Crystal, System, Functional, Remark, Shortest cell edge in the pseudocubic setting [Å], Intermediate pseudocubic lattice constant [Å], Longest cell edge in the pseudocubic setting [Å]
tetragonal (P42/nmc) HfO2 with Al on 6.25% of the cation sites and compensating vacancies on 1.56% of the O sites, "clamped to the polar phase's (111) plane at -1% biaxial strain, in its own lowest orientation, one quasi-random Hf30Al2O63 cell", DFT-PBEsol, "not checked against measurements; the tetragonal cell is distorted, and is tetragonal only on average", 5.041, 5.044, 5.174
nonpolar orthorhombic Pbcn polymorph of HfO2 in which Y occupies 6.25% and Ti occupies 3.12% of the metal sites while vacancies on 1.56% of the O sites maintain electroneutrality, "zero pressure, one Hf29Y2TiO63 SQS", DFT-PBEsol, not checked against measurements, 4.943, 5.209, 5.685
tin-doped tetragonal HfO2 (P42/nmc) with 3.12% of cation sites taken by Sn and 1.56% of O sites empty without charge compensation, "zero pressure, one Hf31SnO63 SQS", DFT-PBEsol, not checked against measurements, 5.052, 5.052, 5.178
Ni-doped antipolar orthorhombic Pbca Hf0.5Zr0.5O2 with 6.25% Ni on the cation sites and 3.12% charge-compensating O vacancies on the O sites, "zero pressure, one Hf15Zr15Ni2O62 SQS", DFT-r2SCAN, not checked against measurements, 5.018, 5.095, 5.229
charge-compensated Be-doped tetragonal ZrO2 (P42/nmc) with Be on 3.12% of cation sites and vacancies on 1.56% of O sites, "-2% biaxial strain relative to the polar phase's (111) plane, lowest-energy orientation for this phase, one Zr31BeO63 SQS cell", DFT-r2SCAN, "not checked against measurements; the tetragonal cell is distorted, and is tetragonal only on average", 5.080, 5.080, 5.231
t-phase HfO2 (P42/nmc) doped with 6.25% Y (cation-site basis) and 3.12% F (anion-site basis), "zero pressure, one Hf30Y2O62F2 SQS", DFT-HSE06, "not checked against measurements; the tetragonal cell is distorted, and is tetragonal only on average", 5.099, 5.100, 5.201
monoclinic P21/c HfO2 doped with 6.25% Ti on the cation sites, "-1% biaxial strain relative to the polar phase's (001) plane, lowest-energy orientation for this phase, one Hf30Ti2O64 SQS cell", DFT-PBEsol, not checked against measurements, 4.949, 5.167, 5.285
polar orthorhombic (Pca21) Hf0.5Zr0.5O2 with Ge on 6.25% of the cation sites, "clamped to the polar phase's (111) plane at +1% biaxial strain, in its own lowest orientation, one quasi-random Hf15Zr15Ge2O64 cell", DFT-PBEsol, not checked against measurements, 5.025, 5.052, 5.298
"P21/c ZrO2 with 12.5% of the cations replaced by Dy, charge-balanced by O vacancies at 3.12% site concentration", "zero pressure, one Zr28Dy4O62 SQS", DFT-HSE06, not checked against measurements, 5.195, 5.225, 5.348
oxygen-deficient antipolar Pbca ZrO2 with cation fractions of 12.5% La and 6.25% Si compensated by vacancies at 3.12% of the oxygen positions, "zero pressure, one Zr26La4Si2O62 SQS", r²SCAN+rVV10, not checked against measurements, 5.094, 5.161, 5.310
charge-compensated Fe-doped tetragonal HfO2 (P42/nmc) with Fe on 6.25% of cation sites and vacancies on 1.56% of O sites, "zero pressure, one Hf30Fe2O63 SQS", DFT-PBEsol, "not checked against measurements; the tetragonal cell is distorted, and is tetragonal only on average", 5.054, 5.072, 5.161
"Sc:Hf0.5Zr0.5O2, monoclinic P21/c, with Sc on 6.25% of cation sites, compensating V_O on 1.56% and uncompensated V_O on 1.56% of O sites", "zero pressure, one Hf15Zr15Sc2O62 SQS", DFT-PBEsol, not checked against measurements, 5.116, 5.181, 5.280